Simulation summary

LaTbS3 (#62) by r2SCAN shifted to the HSE06 gap (remark: 4f levels left out) → theoretical onset above band gap 0.80 eV, onset of direct absorption at 10 per μm 3.12 eV, direct absorption at 589 nm 0.79 per μm, efficiency of an ideal solar cell 0.5 μm thick by direct absorption 12.2 %
NaCaIrH6 (#216) by r2SCAN shifted to the HSE06 gap → onset of direct absorption at 10 per μm 5.83 eV, direct absorption at 589 nm 0.00 per μm, efficiency of an ideal solar cell 0.5 μm thick by direct absorption 0.0 %
PbCu2F6 (#12) by r2SCAN → electron mass (at 14° from the normal to the ab plane) 18 m_e, electron mass (along b) 27 m_e, electron mass (at 14° from a) 34 m_e
SrMo2(PO4)3 (P-1) by r2SCAN+U → electron density of states mass 15 m_e, effective density of conduction states at 300 K 1.5e+21 per cm³, distance to the next conduction band of its spin 0.12 eV, hole mass 21 m_e, hole density of states mass 8.4 m_e, effective density of valence states at 300 K 6.1e+20 per cm³
SrRh2Sb2 (#139) by r2SCAN → states at the Fermi level per eV per atom of its element (Sr 4d) 0.43, states at the Fermi level per eV per atom of its element (Rh 4d) 0.87, states at the Fermi level per eV per atom of its element (Sb 5s) 0.037, states at the Fermi level per eV per atom of its element (Sb 5p) 0.37
MnFe2InC (#12) by r2SCAN → electrons per atom (filled shells, In 5p) 2.6, band centre from the Fermi level (filled shells, In 5p) -3.50 eV, electrons per atom (filled shells, C 2p) 3.6, band centre from the Fermi level (filled shells, C 2p) -4.86 eV
Fe4O3F5 (Cmcm) by r2SCAN+U → volume 11.3 Å³ per atom
CsBeCrSe3 (#63) by HSE06 → theoretical least direct gap 1.74 eV
Rb2CeCl4F2 (#12) by r2SCAN+rVV10 shifted to the HSE06 gap → refractive index at long wavelengths 1.70, electronic permittivity 2.91, refractive index at 589 nm 1.75, birefringence at long wavelengths 0.119, birefringence at 589 nm 0.156, Abbe number 19
Y3TiPt12 (#123) by r2SCAN → interband ε2 (3 eV) 22, interband ε2 (5 eV) 10
Sr3Sc2O5Br2 (#139) by r2SCAN+rVV10 → gap slope with pressure 17.5 meV/GPa, theoretical gap slope with log volume -0.94 eV, theoretical least direct gap slope with log volume -0.36 eV, hydrostatic bulk modulus 53.3 GPa
KCrF6 (#148) by r2SCAN+U → mean spins with what they induce (Cr) 1 μB
CsRbAgF4 (#63) by r2SCAN → states at the Fermi level per eV per atom of its element (Ag 4d) 0.37, states at the Fermi level per eV per atom of its element (F 2p) 0.063
HfZrAuN (#63) by r2SCAN (remark: metallic, and in good metals electrons carry most of the heat) → bulk over shear modulus 2.08, longitudinal sound speed 4.93 km/s, transverse sound speed 2.67 km/s, mean sound speed 2.98 km/s, Debye temperature 353 K, minimum lattice thermal conductivity 0.91 W/(m K)
Cu2PtBr6 (#148) by r2SCAN+rVV10 → hole mass (in the ab plane) 2.2 m_e, hole mass (along c) 23 m_e
Zn2AlCr3S8 (#166) by HSE06 → theoretical least direct gap 2.54 eV
Ag3Au7Sn2 (#10) by r2SCAN → permittivity at 633 nm (ε1) -19, permittivity at 633 nm (ε2) 9.2
KU2Se6 (#71) by r2SCAN+rVV10 → states at the Fermi level per eV per atom of its element (U 6d) 0.013, states at the Fermi level per eV per atom of its element (U 5f) 0.20, states at the Fermi level per eV per atom of its element (Se 4p) 0.095
Pd9AuSb2 (#123) by r2SCAN (remark: metallic, and in good metals electrons carry most of the heat) → bulk over shear modulus 3.55, longitudinal sound speed 4.34 km/s, transverse sound speed 1.96 km/s, mean sound speed 2.21 km/s, Debye temperature 261 K, minimum lattice thermal conductivity 0.72 W/(m K)
Sc4C2BiSb (#187) by r2SCAN → nearest neighbours (Sc–C) 2.30 Å, nearest neighbours (Sc–Sb) 3.06 Å, nearest neighbours (Sc–Bi) 3.18 Å
V5Ga (Cmmm) by r2SCAN → states at the Fermi level per eV per atom of its element (V 3d) 0.87, states at the Fermi level per eV per atom of its element (Ga 4s) 0.013, states at the Fermi level per eV per atom of its element (Ga 4p) 0.11
RhAuGe2 (#166) by r2SCAN → formation energy -0.14 eV per atom
Bi2(SeO4)(TeO3)2 (C2/c) by r2SCAN shifted to the HSE06 gap + SOC → refractive index at long wavelengths 2.08, electronic permittivity 4.31, refractive index at 589 nm 2.14, birefringence at long wavelengths 0.114, birefringence at 589 nm 0.128, Abbe number 24
Mg2FeF6 (P42/mnm) by r2SCAN+U → field gradient Vzz (Mg) 0.81 ×10²¹ V/m², field gradient's asymmetry (Mg) 0.47, quadrupole coupling size (Mg) 3.88 MHz, highest NQR line (Mg) 1.12 MHz, field gradient Vzz (Fe) 18.7 ×10²¹ V/m², field gradient's asymmetry (Fe) 0.21